DFT (PBEsol) run on Nb₂V₃Al (R3̄m) finished: N(E) within ~0.4 eV of EF = 1.091 states/eV per atom
DFT-LDA run on In₆GaSb₇ (C2/m), Hg_In (site 1 of 3), 1 in 18 finished: N(E) within ~0.4 eV of EF = 0.579 states/eV per atom